According to DFT-PBEsol, the (11-20) LaZnSi surface (P-6m2, no. 187) (10.4 Å thick) has a density of states within about 0.2 eV of the Fermi level of 0.799 states/eV per atom. According to vdW-DF-cx, the (10-11) Sc4IrCo2 surface (R-3m, no. 166) (11.2 Å thick) has a density of states within about 0.2 eV of the Fermi level of 0.757 states/eV per atom. At the DFT-HSE06 level, a (001)-oriented film of Mg6Pt5Ag (~14 Å thick ({101} of the parent tetragonal lattice), outermost Mg replaced by Cd) shows a density of states within about 0.2 eV of the Fermi level of 0.243 states/eV per atom. At the OFR2 level, the (100) MgRh2Ni surface (I-4m2, no. 119) (7.5 Å thick) shows a density of states within about 0.2 eV of the Fermi level of 1.248 states/eV per atom. At the r2SCAN+rVV10 level, the (010) surface of MgLa2Co2 (Immm) (5.7 Å film) shows a density of states within about 0.2 eV of the Fermi level of 0.738 states/eV per atom. According to DFT-HSE06, a (001)-oriented film of HfTi2VO8 (~10 Å thick, indexed on the ordered crystal's axes, outermost O replaced by S) has a density of states within about 0.2 eV of the Fermi level of 0.069 states/eV per atom, a spin polarisation near the Fermi level of 18.99 % and a largest spin moment on one atom of 1.535 μB. At the DFT-r2SCAN level, the (101) Mg2Pt surface (I4/mcm, no. 140) (14.7 Å thick) (remark: doubtful) shows a density of states within about 0.2 eV of the Fermi level of 0.344 states/eV per atom. At the HSE12s level, SrAuAg2 (R3m, no. 160) shows a density of states within about 0.2 eV of the Fermi level of 0.286 states/eV per atom and a mean Fermi velocity of 9.169 10⁵ m/s.